First-principles data

TiAl (#123), L10, [001] uniaxial tension superposed on 2 GPa hydrostatic tension, other stresses relaxed, stress and strain zeroed at the hydrostatic state; DFT-r2SCAN; distance between the Ti-Al neighbours that the load stretches most (at 0% tensile strain) 2.858 Å; distance between the Ti-Al neighbours that the load stretches most (at 1% tensile strain) 2.869 Å; distance between the Ti-Al neighbours that the load stretches most (at 2.5% tensile strain) 2.885 Å